HSE06 on r2SCAN geometries predicts that an O atom (bonded to 1 In and 2 Zn; 3.37 Å from the defect) at an O vacancy (charge +2; the missing O was bonded to 1 In and 2 Zn; nearest metals In at 2.3 Å, Zn at 2.5 Å, Zn at 2.8 Å, Ga at 3.2 Å and Ga at 3.4 Å) in a-InGaZnO4 (low density, 4.75 g/cc) (remark: such values missed their lab check; a learned potential made the glass) has a C_Q (e²qQ/h) of ¹⁷O of 6.14 MHz.
HSE06 gives S_O in quartz (SiO2) (P3_221) (overall spin moment 0 μB when the defect charge is +2, 1 μB when it is +1) (remark: it has rearranged away from the named sites; the same atoms are lower as another defect; one vibration describes it poorly; from an extrapolated curve; such values missed their lab check) a S (q = +2, from the q = +1 geometry) of 42.